{"compound": "tetragonal Rb2ZnGeSe4", "space_group": "I-42m, no. 121", "system": "substitutional lithium impurity at the zinc site (Li_Zn), 1 of 4 replaced", "method": "r2SCAN", "substitution energy E_sub [eV]": 0.4}
{"compound": "orthorhombic SrCu2O3", "space_group": "Cmmm, no. 65", "system": "substitutional cerium impurity at the strontium site (Ce_Sr), 1 of 6 replaced", "method": "r2SCAN", "substitution energy E_sub [eV]": -2.1}
{"compound": "MgZn7S7Te", "space_group": "P1", "system": "Bi substituting for Zn (site 3 of 7), 1 in 14", "method": "BLYP", "remark": "doubtful: it includes the strain energy of another functional's geometry", "substitution energy E_sub [eV]": 3.1}
{"compound": "monoclinic CrWN2", "space_group": "Cm, no. 8", "system": "substitutional manganese impurity at the chromium site (Mn_Cr), 1 of 8 replaced", "method": "SOGGA", "remark": "doubtful: it includes the strain energy of another functional's geometry", "substitution energy E_sub [eV]": 0.2}
{"compound": "triclinic PdAgF6", "space_group": "P-1, no. 2", "system": "substitutional oxygen impurity at the fluorine site (O_F) (site 1 of 6), 1 of 36 replaced", "method": "PBEsol", "substitution energy E_sub [eV]": 1.9}
{"compound": "rhombohedral Ga4Al4PAs7", "space_group": "R3, no. 146", "system": "substitutional germanium impurity at the aluminum site (Ge_Al) (site 2 of 2), 1 of 8 replaced", "method": "MACE-MPA-0 (machine-learned potential)", "substitution energy E_sub [eV]": 0.6}
{"compound": "cubic perovskite SrFeO3", "system": "substitutional antimony impurity at the iron site (Sb_Fe), 1 of 7 replaced", "method": "HSE06", "remark": "doubtful: it includes the strain energy of another functional's geometry", "substitution energy E_sub [eV]": -1.5}
{"compound": "tetragonal Mg2AgGeTe4", "space_group": "I-42m, no. 121", "system": "substitutional silicon impurity at the germanium site (Si_Ge), 1 of 5 replaced", "method": "PBEsol", "substitution energy E_sub [eV]": 0.0}
{"compound": "MgCu2SiS3Se", "space_group": "Cm", "system": "O substituting for S (site 1 of 2), 1 in 15", "method": "PBEsol", "remark": "doubtful: it relaxed to a cell whose proportions differ from the given one's by over 8%", "substitution energy E_sub [eV]": -1.7}
{"compound": "monoclinic Ag2HgSnS2Se2", "space_group": "C2, no. 5", "system": "substitutional arsenic impurity at the sulfur site (As_S), 1 of 8 replaced", "method": "PBEsol", "substitution energy E_sub [eV]": 1.1}
{"compound": "hexagonal MgNi2Cu3", "space_group": "P6/mmm, no. 191", "system": "substitutional lithium impurity at the magnesium site (Li_Mg), 1 of 6 replaced", "method": "SevenNet-0 (machine-learned potential)", "substitution energy E_sub [eV]": 0.7}
{"compound": "hexagonal UReB3", "space_group": "P63/mmc, no. 194", "system": "substitutional strontium impurity at the uranium site (Sr_U), 1 of 6 replaced", "method": "r2SCAN", "substitution energy E_sub [eV]": 3.3}
{"compound": "monoclinic InAl2P2Sb", "space_group": "Cm, no. 8", "system": "substitutional nitrogen impurity at the phosphorus site (N_P) (next to 3 Al and 1 In), 1 of 12 replaced", "method": "PET-MAD-S 1.6 (machine-learned potential)", "substitution energy E_sub [eV]": 0.6}
{"compound": "rhombohedral Ga6Ge5", "space_group": "R-3c, no. 167", "system": "substitutional tin impurity at the gallium site (Sn_Ga), 1 of 36 replaced", "method": "LDA", "remark": "doubtful: it includes the strain energy of another functional's geometry", "substitution energy E_sub [eV]": 0.7}
{"compound": "trigonal RbGaPH", "space_group": "P3m1, no. 156", "system": "substitutional cesium impurity at the rubidium site (Cs_Rb), 1 of 9 replaced", "method": "SCAN+rVV10", "remark": "doubtful: it includes the strain energy of another functional's geometry", "substitution energy E_sub [eV]": 0.1}
{"compound": "triclinic ordered AlP0.5As0.5", "space_group": "P1, no. 1", "system": "substitutional sulfur impurity at the arsenic site (S_As) (site 4 of 4), 1 of 8 replaced", "method": "LDA", "remark": "doubtful: it includes the strain energy of another functional's geometry", "substitution energy E_sub [eV]": -0.1}